Calculated properties

Q: What does MACE-MPA-0 (machine-learned potential) give for a Ga-for-Al substitution (12-fold site) in HfFe$_{4}$Al$_{8}$ in I4/mmm, No. 139 (substituted fraction x = 1/32)?
A: The ΔE$_{sub}$ is 0.26 eV.